RPBE//r2SCAN+rVV10 run on Si0.5Ge0.5(100)-(2×1), with one Cl on each dimer atom, etch step (*Ge)(*Si)GeCl2 + Cl(g) → (*Si)GeCl3 + *Ge• (Cl• breaking the Ge-Ge back bond; once the site has reacted with 1 Cl2), at a site where one Ge atom starts bonded to Cl at 2.18, Cl at 2.27, Si at 2.44, Ge at 2.53 Å, 1.22 nm² cell (remark: not checked against measurements; includes the strain of a crowded layer; one random arrangement of the alloy; without the halogen atom's spin-orbit coupling) finished: adsorption energy before reaction (negative if bound) = -0.20 eV, reaction energy (from the separated reactants to the product) = -1.33 eV
r2SCAN+rVV10 run on bare α-quartz SiO2(0001) reconstructed into surface Si–O–Si bridges, etch step (*O)SiF3 + H2O(g) → *OH + SiF3(OH)(g) (H2O breaking the last Si-O back bond; once the site has reacted with 3 HF), simulation box with 1.44 nm² in-plane area (remark: not checked against measurements) finished: adsorption energy before reaction (negative if bound) = -0.63 eV, reaction energy (from the separated reactants to the separated products) = 0.14 eV, reaction energy (from the separated reactants to the separated products, at the best site found) = 0.07 eV, reaction energy (from the separated reactants to the adsorbed products, before desorption) = -0.52 eV, desorption energy of the gaseous product = 0.66 eV
rev-vdW-DF2//r2SCAN+rVV10 run on Si(111) with one F on each top Si atom, etch step (*Si)3Si• + PF5(g) → (*Si)3SiF + PF4(g) (the dangling bond taking F from PF5), periodic surface cell, 1.15 nm² in area (remark: not checked against measurements; a structure isn't fully relaxed) finished: adsorption energy before reaction (negative if bound) = -0.19 eV, reaction energy (from the separated reactants to the separated products) = -0.29 eV, reaction energy (from the separated reactants to the adsorbed products, before desorption) = -0.44 eV
RPBE//r2SCAN+rVV10 run on clean (0001) face of α-phase Al2O3, etch step PF3(g) → F (on 1 Al) + PF2 (on 1 Al and 1 O), with the surface's Al-O parted (PF3 breaking its P-F bond), simulation box with 1.37 nm² in-plane area (remark: not checked against measurements) finished: adsorption energy before reaction (negative if bound) = -0.09 eV, reaction energy (from the separated reactants to the product) = -1.26 eV
HSE06-D3(BJ)//r2SCAN+rVV10 run on hydroxylated anatase-phase TiO2 (001), terminal OH site density 4.7 per nm², reaction O-H* + TiCp2Cl2 → O-Ti(C5H5)2Cl* + HCl (first ligand exchange), slab model with a 1.28 nm² lateral cell (remark: not checked against measurements) finished: adsorption energy before reaction (negative if bound) = -1.11 eV, reaction energy (from the separated reactants to the separated products) = -0.49 eV, reaction energy (from the separated reactants to the adsorbed products, before desorption) = -0.82 eV, desorption energy of the gaseous product = 0.33 eV
ωB97M-V//r2SCAN+rVV10 run on hydroxylated hexagonal La2O3(0001) (10.0 OH nm⁻²), reaction O-H* + InMe3 → O-InMe2* + CH4 (first ligand exchange), slab model with a 1.20 nm² lateral cell (remark: not checked against measurements) finished: adsorption energy before reaction (negative if bound) = -1.60 eV, reaction energy (from the separated reactants to the separated products, at the best site found) = -2.04 eV
r2SCAN+rVV10 run on H-covered InN(0001), reaction Al(CH3)3(g) + H* → Al(CH3)2* + CH4(g) (exchange with a surface group; the molecule's C atom bonds to the surface group's H atom, and the rest of the molecule stays on the surface) at a surface In atom, H on three top atoms in four, 1.30 nm² cell (remark: not checked against measurements; a carrier lies partly on the slab's underside) finished: adsorption energy before reaction (negative if bound) = -1.21 eV
ωB97M-V//r2SCAN+rVV10 run on NH2/NH-terminated β-Si3N4(0001) (6.0 and 6.0 nm⁻², respectively), etch step (*N)SiF3 + HF(g) → *NH + SiF4(g) (HF breaking the last Si-N back bond; once the site has reacted with 2 HF; the site also has a dative bond), periodic surface cell, 1.50 nm² in area (remark: not checked against measurements; other bonds change too; the reference surface relaxed to a lower form) finished: adsorption energy before reaction (negative if bound) = -0.69 eV, reaction energy (from the separated reactants to the separated products) = -0.53 eV
RPBE//r2SCAN+rVV10 run on diamond(110) covered with H, reaction CH3(g) + H* → CH4(g) (abstraction by a radical) at a surface C atom, slab model with a 1.07 nm² lateral cell (remark: not checked against measurements) finished: adsorption energy before reaction (negative if bound) = 0.07 eV, reaction energy (from the separated reactants to the separated products) = -0.65 eV, reaction energy (from the separated reactants to the adsorbed products, before desorption) = -0.58 eV, desorption energy of the gaseous product = -0.07 eV
r2SCAN+rVV10 run on otherwise bare GaSb(110), reaction AsH2C(CH3)3(g) + CH3* → AsHC(CH3)3* + CH4(g) (exchange with a surface group; the molecule's H atom bonds to the surface group's C atom, and the rest of the molecule stays on the surface) at a surface Ga atom, with an H-terminated Sb neighbour, 1.58 nm² supercell (remark: not checked against measurements) finished: adsorption energy before reaction (negative if bound) = -1.04 eV, reaction energy (from the separated reactants to the separated products) = -0.92 eV, reaction energy (from the separated reactants to the adsorbed products, before desorption) = -1.12 eV, desorption energy of the gaseous product = 0.20 eV
RPBE//r2SCAN+rVV10 run on Ge(110) with one H on each top Ge atom, etch step (*Ge)(*GeH)2Ge• + HCl(g) → (*Ge)(*GeH)2GeCl + H(g) (the dangling bond taking Cl from HCl), periodic surface cell, 1.36 nm² in area (remark: not checked against measurements) finished: adsorption energy before reaction (negative if bound) = 0.00 eV, reaction energy (from the separated reactants to the separated products) = 1.13 eV
HSE06-D3(BJ)//r2SCAN+rVV10 with a CCSD(T) cluster correction run on 4H-SiC(0001) with a single hydrogen atom chemisorbed on each first-layer Si atom, etch step (*C)3Si• + BCl3(g) → (*C)3SiCl + BCl2(g) (the dangling bond taking Cl from BCl3), simulation box with 0.98 nm² in-plane area (remark: not checked against measurements; on the hexagonally stacked one of this polytype's two terraces) finished: adsorption energy before reaction (negative if bound) = -0.37 eV, reaction energy (from the separated reactants to the separated products) = 0.10 eV, reaction energy (from the separated reactants to the adsorbed products, before desorption) = -0.21 eV, desorption energy of the gaseous product = 0.31 eV
HSE06-D3(BJ)//r2SCAN+rVV10 run on clean AlAs(110) surface, reaction Si2H6(g) → SiH3* + SiH3* (dissociative adsorption; SiH3 goes to the Al atom and SiH3 to the As atom) at two bonded surface atoms (bare Al and bare As), simulation box cross-sectional area: 1.36 nm2 (remark: not checked against measurements) finished: adsorption energy before reaction (negative if bound) = -1.00 eV, reaction energy (from the separated reactants to the product) = -1.27 eV
rev-vdW-DF2//r2SCAN+rVV10 run on Ge(001) surface with a 2×1 surface unit cell and Cl termination, reaction SiH2Cl2(g) + Cl* → H* + SiHCl3(g) (exchange with a surface group; the two bonds swap partners) at a surface Sn atom next to Ge, slab model with a 2.56 nm² lateral cell (remark: not checked against measurements) finished: adsorption energy before reaction (negative if bound) = -0.23 eV, reaction energy (from the separated reactants to the separated products) = -0.11 eV, reaction energy (from the separated reactants to the adsorbed products, before desorption) = -0.40 eV, desorption energy of the gaseous product = 0.29 eV
rev-vdW-DF2//r2SCAN+rVV10 run on clean β2(2×4)-reconstructed InAs(001), reaction GaCl3(g) → GaCl2* + Cl* (dissociative adsorption) at the two atoms of one dimer (bare As and bare As), top-layer dimer, 2.96 nm² cell (remark: not checked against measurements) finished: adsorption energy before reaction (negative if bound) = -1.49 eV, reaction energy (from the separated reactants to the product) = 0.21 eV, reaction energy (from the separated reactants to the product, at the best site found) = -0.58 eV
ωB97M-V//r2SCAN+rVV10 run on hydroxylated monoclinic HfO2(-111), with 2.3 terminal OH and 2.3 bridging OH per nm², reaction O-H* + Cu(acac)2 → O-Cu(acac)* + Hacac (first ligand exchange), 1.31 nm² cell (remark: not checked against measurements) finished: adsorption energy before reaction (negative if bound) = -2.63 eV, reaction energy (from the separated reactants to the separated products) = -0.53 eV, reaction energy (from the separated reactants to the separated products, at the best site found) = -0.75 eV, reaction energy (from the separated reactants to the adsorbed products, before desorption) = -1.49 eV, desorption energy of the gaseous product = 0.97 eV
r2SCAN+rVV10 run on otherwise clean InP(110), reaction H2(g) + CH3* → H* + CH4(g) (exchange with a surface group; the molecule's H atom bonds to the surface group's C atom, and the rest of the molecule stays on the surface) at a surface In atom, a neighbouring P bears H, 1.47 nm² cell (remark: not checked against measurements) finished: adsorption energy before reaction (negative if bound) = -0.10 eV, reaction energy (from the separated reactants to the separated products) = -0.10 eV, reaction energy (from the separated reactants to the adsorbed products, before desorption) = -0.35 eV, desorption energy of the gaseous product = 0.25 eV
ωB97M-V//r2SCAN+rVV10 run on hydroxylated rutile SnO2 (110) surface with terminal and bridging OH densities of 4.7 and 4.7 nm⁻² respectively, reaction O-H* + SnMe4 → O-SnMe3* + CH4 (first ligand exchange), slab model with a 1.29 nm² lateral cell (remark: not checked against measurements; sensitive to the slab's thickness) finished: adsorption energy before reaction (negative if bound) = -0.49 eV, reaction energy (from the separated reactants to the separated products) = -1.15 eV, reaction energy (from the separated reactants to the adsorbed products, before desorption) = -1.35 eV, desorption energy of the gaseous product = 0.20 eV
RPBE//r2SCAN+rVV10 run on bare Cu2O(111), reaction InMe3 → InMe2* + Me* (dissociative adsorption), simulation box cross-sectional area: 1.24 nm2 (remark: not checked against measurements; a more strongly bound state lies off this path; includes a rearrangement of the surface; the gas binds more strongly elsewhere, from where a barrier would be higher; the reference surface relaxed to a lower form; the surface rearranged as it relaxed) finished: adsorption energy before reaction (negative if bound) = -0.49 eV
r2SCAN+rVV10 run on Ta2O5 (amorphous, OH surface density 4.7/nm²), etch step HF(g) → F (on 1 Ta) + H (on 1 OH) (HF splitting its H-F bond, starting over Ta and O), simulation box with 1.27 nm² in-plane area (remark: not checked against measurements; one patch of a glass that a learned potential made; the surface is metastable, as it has a lower form) finished: adsorption energy before reaction (negative if bound) = -1.05 eV, reaction energy (from the separated reactants to the product) = -0.75 eV, energy of the same dissociation (from the separated reactants to its lowest product found, which may be bonded otherwise than in the equation) = -1.27 eV
HSE06-D3(BJ)//r2SCAN+rVV10 run on clean GaAs(110) surface, reaction GaCl3(g) → GaCl2* + Cl* (dissociative adsorption; GaCl2 goes to the Ga atom and Cl to the As atom) at two top atoms that face each other across a trough (bare Ga and bare As), slab model with a 1.35 nm² lateral cell (remark: not checked against measurements) finished: adsorption energy before reaction (negative if bound) = -2.49 eV, reaction energy (from the separated reactants to the product) = -0.82 eV
RPBE//r2SCAN+rVV10 run on (110) surface of ZnF2, ligand transfer F* + Hacac → acac* + HF, which hands acac to a top Zn atom (originally bonded to 5 F), periodic surface cell, 1.65 nm² in area (remark: not checked against measurements) finished: adsorption energy before reaction (negative if bound) = -0.14 eV, reaction energy (from the separated reactants to the adsorbed products, before desorption) = 0.75 eV, reaction energy (from the separated reactants to the separated products, in the surface's lowest form found) = 0.48 eV